Simulation summary

formula & space group & system & method & remark & substitution energy [eV] \\
\hline
Mg1 Sr5 & R32, #155 & Hf$_\text{Sr}$ center (next to 3 Mg and 9 Sr), 1 of 20 replaced & PBEsol & - & 2.49 \\
Ge2 Si1 Sn1 & Pmc2$_1$, #26 & Al$_\text{Sn}$ center (site 2 of 2), 1 of 8 replaced & PBEsol & doubtful & -0.07 \\
ZrTa2 & P63/mmc & Hf substituting for Ta (6-fold site), 1 in 24 & PET-MAD-S 1.6 (machine-learned potential) & - & 0.52 \\
MgV4O10 & Amm2 & Ti substituting for V (9-fold site), 1 in 12 & HSE06 & - & -1.39 \\
Al4 B1 Ga1 N6 & P3, #143 & O$_\text{N}$ center (site 1 of 4), 1 of 18 replaced & GAM & - & -0.63 \\
Ag1 F6 Na2 Sc1 & R3, #146 & H$_\text{F}$ center (4-fold site), 1 of 24 replaced & HSE06 & - & 4.27 \\
4H(b)-TaSe$_2$ & - & Ni$_\text{Ta}$ center (site 2 of 2), 1 of 12 replaced & r²SCAN & doubtful: it includes the strain energy of another functional's geometry & 2.65 \\
Ca1 Ge1 Pt1 & P31m, #157 & Sn$_\text{Ge}$ center, 1 of 9 replaced & r2SCAN+SOC & doubtful: it includes the strain energy of another functional's geometry & -0.14 \\
breyite (CaSiO$_3$) & P$\bar{1}$, #2 & Se$_\text{O}$ center (site 1 of 9), 1 of 36 replaced & PBEsol & - & 4.94 \\
Al2 Fe1 Li1 O6 & C2/m, #12 & Co$_\text{Fe}$ center, 1 of 5 replaced & r²SCAN & not the ground state; doubtful: the cell isn't fully relaxed & 1.72 \\
beta-Ga$_2$Se$_3$ & Cc, #9 & In$_\text{Ga}$ center (site 2 of 2), 1 of 12 replaced & PET-OMat-S+D3(BJ) (machine-learned potential) & - & 0.24 \\
Bi1 Cu4 Mg1 & F$\bar{4}$3m, #216 & Cd$_\text{Bi}$ center, 1 of 4 replaced & PBEsol & doubtful & -0.82 \\
Ge1 O2 & I$\bar{4}$, #82 & P$_\text{O}$ center (site 2 of 2), 1 of 24 replaced & PBEsol & - & 4.10 \\
As3 Co3 Ni1 S5 & R3, #146 & Cr$_\text{Co}$ center, 1 of 6 replaced & PBEsol & - & 0.07 \\
Cu1 Nb2 O6 & P$\bar{1}$, #2 & Au$_\text{Cu}$ center, 1 of 4 replaced & TM & not the ground state; doubtful: it includes the strain energy of another functional's geometry & 1.63 \\
β-Ti3Au & Pm-3n & Cr substituting for Ti, 1 in 24 & r2SCAN+rVV10 & doubtful: it includes the strain energy of another functional's geometry & 0.43 \\
HfGa7 & Fm-3m & Si substituting for Ga (next to 12 Ga), 1 in 28 & PET-OMAD-S (machine-learned potential) & - & 0.58 \\
Ga1 Ge1 Na1 S4 & I$\bar{4}$, #82 & Si$_\text{Ge}$ center, 1 of 4 replaced & rSCAN & doubtful: it includes the strain energy of another functional's geometry & -1.10 \\
Ta2MoN3 & P-6m2 & P substituting for N (next to 6 Ta), 1 in 12 & r²SCAN & - & 3.12 \\
C3 Nb4 Ta1 V1 & P3m1, #156 & N$_\text{C}$ center (next to 3 Nb and 3 V), 1 of 12 replaced & BEEF-vdW & - & -1.06 \\
Al5 Pt1 & I4/mcm, #140 & Au$_\text{Pt}$ center, 1 of 4 replaced & HSE06 & doubtful: it includes the strain energy of another functional's geometry & 2.44 \\
hcp Co & P63/mmc & As substituting for Co, 1 in 36 & PET-OMat-S (machine-learned potential) & - & 0.01 \\
Ge1 Ni5 Sn1 & P4/mmm, #123 & Si$_\text{Ge}$ center, 1 of 4 replaced & r2SCAN+SOC & - & -0.76 \\
Ge1 Si1 & R3, #146 & Sb$_\text{Ge}$ center (next to 2 Ge and 2 Si), 1 of 16 replaced & r²SCAN & - & 0.61 \\
corundum-type Ga$_2$O$_3$ & - & Nb$_\text{Ga}$ center, 1 of 16 replaced & PBEsol & - & 0.93 \\
Zr5Si3N & P63/mcm & Hf substituting for Zr (8-fold site), 1 in 20 & PBEsol & - & 0.08 \\
BaSbGaS4 & P21/m & Ge substituting for Ga, 1 in 4 & r²SCAN & doubtful: it includes the strain energy of another functional's geometry & 2.16 \\
Au1 In1 Ni2 & P4/mmm, #123 & Ag$_\text{Au}$ center, 1 of 8 replaced & r2SCAN+rVV10 & - & 0.52 \\
Pd1 S8 Ti4 & C2/m, #12 & Br$_\text{S}$ center (site 1 of 3), 1 of 16 replaced & HSE06 & doubtful: it includes the strain energy of another functional's geometry & 0.22 \\
Ga2 In5 P7 & P1, #1 & Pb$_\text{In}$ center (site 3 of 5), 1 of 10 replaced & PBEsol+D3(BJ) & doubtful: it includes the strain energy of another functional's geometry & 1.59 \\
Ti2Pd5 & P-1 & Mn substituting for Ti, 1 in 8 & SevenNet-l3i5 (machine-learned potential) & - & 1.08 \\
Ca5P8 & C2/m & K substituting for Ca (site 1 of 3), 1 in 10 & PBEsol & - & 2.76 \\